First-principles data

According to r2SCAN+rVV10, P-3m1 La2O2S(0001) on P-3m1 Ge2As2Te5(0001) has a separation work of 0.437 J/m2, a shortest distance across the interface of 3.26 Å and an interfacial dipole of -0.272 eV.
According to r2SCAN+rVV10, CdSnAs2(101) grown on CaSO4(100) has a separation work of 0.289 J/m2, a shortest distance across the interface of 2.42 Å and an interfacial dipole of 0.0435 eV.
According to r2SCAN+rVV10, SiC(110) [F-43m] grown on CuCl(110) has a separation work of 1.80 J/m2, a shortest distance across the interface of 1.94 Å and an interfacial dipole of 0.0657 eV.
At the r2SCAN+rVV10 level, CaS(100) grown on orthorhombic SrZrO3(001), fit 3 shows a separation work of 0.837 J/m2, a shortest distance across the interface of 2.29 Å and an interfacial dipole of 0.278 eV.
According to r2SCAN+rVV10, body-centered cubic W(110) grown on YAlO3(001), fit 3 (remark: this method failed a lab check: work of separation) has a separation work of 1.92 J/m2.
At the r2SCAN+rVV10 level, hexagonal La(0001) grown on hexagonal GaN(0001)A (remark: this method failed a lab check: work of separation) shows a separation work of 3.56 J/m2.
At the r2SCAN+rVV10 level, F-43m AlSb(111)B on R-3 ZnGeO3(0001) shows a separation work of 1.49 J/m2, a shortest distance across the interface of 1.80 Å and an interfacial dipole of 0.778 eV.
According to r2SCAN+rVV10, GaF3(01-12) grown on Bi2Se3(0001) has a separation work of 0.214 J/m2, a shortest distance across the interface of 2.91 Å and an interfacial dipole of 0.259 eV.
At the r2SCAN+rVV10 level, Pnma YAlO3(110) on R-3 MgTiO3(0001), fit 3 shows a separation work of 1.92 J/m2, a shortest distance across the interface of 1.98 Å and an interfacial dipole of -0.205 eV.
According to r2SCAN+rVV10, LiCl(100) grown on LiZnN(110) has a separation work of 0.484 J/m2, a shortest distance across the interface of 1.96 Å and an interfacial dipole of 0.286 eV.
At the r2SCAN+rVV10 level, Li2O(111) grown on 6H SiC(0001)A, fit 2 shows a separation work of 2.52 J/m2, a shortest distance across the interface of 1.84 Å and an interfacial dipole of -4.09 eV.
According to r2SCAN+rVV10, BaS(100) grown on Rb2PtS2(001) has a separation work of 0.313 J/m2, a shortest distance across the interface of 3.23 Å and an interfacial dipole of 1.20 eV.
At the r2SCAN+rVV10 level, P42/mnm RuO2(101) on P-3m1 Ta2C(01-11) shows a separation work of 3.81 J/m2, a shortest distance across the interface of 1.89 Å and a work function of RuO2 minus that of Ta2C of 0.665 eV.
According to r2SCAN+rVV10, BiOI(001) grown on Te2SO7(010) has a separation work of 0.118 J/m2, a shortest distance across the interface of 3.23 Å and an interfacial dipole of 0.0869 eV.
According to r2SCAN+rVV10, Pt(111) grown on Ca3VN3(010) (remark: this method failed a lab check: work of separation) has a separation work of 2.11 J/m2.
According to r2SCAN+rVV10, CaO(100) grown on K3AuO(110), fit 2 has a separation work of 0.329 J/m2, a shortest distance across the interface of 2.30 Å and an interfacial dipole of 1.76 eV.
At the r2SCAN+rVV10 level, CdF2(110) grown on Cu3NbSe4(110) shows a separation work of 0.814 J/m2, a shortest distance across the interface of 1.88 Å and an interfacial dipole of -0.378 eV.
According to r2SCAN+rVV10, PdCoO2(0001) grown on V(110), fit 4 has a separation work of 6.74 J/m2, a shortest distance across the interface of 2.48 Å and a work function of PdCoO2 minus that of V of -0.505 eV.
According to r2SCAN+rVV10, NbIr(100) grown on ScPt3(110), fit 3 has a separation work of 6.31 J/m2, a shortest distance across the interface of 2.75 Å and a work function of NbIr minus that of ScPt3 of -1.04 eV.
According to r2SCAN+rVV10, MgI2(0001) grown on Li2O(111) has a separation work of 0.204 J/m2, a shortest distance across the interface of 2.97 Å and an interfacial dipole of -0.0312 eV.
At the r2SCAN+rVV10 level, Ta(110) grown on TaAs2(10-1), fit 3 shows a separation work of 3.11 J/m2, a shortest distance across the interface of 2.45 Å and a work function of Ta minus that of TaAs2 of -0.0310 eV.
According to r2SCAN+rVV10, cubic CdS(100) grown on Ag2BaS2(10-11) has a separation work of 0.642 J/m2, a shortest distance across the interface of 2.53 Å and an interfacial dipole of 0.625 eV.
At the r2SCAN+rVV10 level, Pm-3m YZn(110) on Pmc21 AlGaN2(100) [wurtzite (11-20)] (remark: this method failed a lab check: work of separation) shows a separation work of 2.27 J/m2.
According to r2SCAN+rVV10, P63/mmc Hf(0001) on Im-3m Ta(110) has a separation work of 4.35 J/m2, a shortest distance across the interface of 2.73 Å and a work function of Hf minus that of Ta of -0.446 eV.
At the r2SCAN+rVV10 level, R-3m RbSmO2(10-14) on F-43m GaN(110) shows a separation work of 0.923 J/m2, a shortest distance across the interface of 1.87 Å and an interfacial dipole of -2.24 eV.
At the r2SCAN+rVV10 level, Fe2B(001) grown on ZrN(100) shows a separation work of 2.88 J/m2, a shortest distance across the interface of 1.53 Å and a work function of Fe2B minus that of ZrN of 3.35 eV.
According to r2SCAN+rVV10, NaCl(100) grown on RbTbS2(10-11) has a separation work of 0.245 J/m2, a shortest distance across the interface of 2.76 Å and an interfacial dipole of 0.525 eV.
According to r2SCAN+rVV10, NiAl(110) grown on BeS(110) (remark: this method failed a lab check: work of separation) has a separation work of 0.669 J/m2.
According to r2SCAN+rVV10, GaAs(110) grown on Ge(110) has a separation work of 2.10 J/m2, a shortest distance across the interface of 2.44 Å and an interfacial dipole of -0.143 eV.
According to r2SCAN+rVV10, C2/m TiO(20-1) on F-43m CdSe(110) (remark: this method failed a lab check: work of separation) has a separation work of 1.41 J/m2.
At the r2SCAN+rVV10 level, Fm-3m BaF2(111) on P-3c1 Mg4Ta2O9(0001) shows a separation work of 0.811 J/m2, a shortest distance across the interface of 1.95 Å and an interfacial dipole of 0.0349 eV.
According to r2SCAN+rVV10, Pt(111) grown on NbB(010), fit 3 has a separation work of 5.62 J/m2, a shortest distance across the interface of 2.52 Å and a work function of Pt minus that of NbB of 1.74 eV.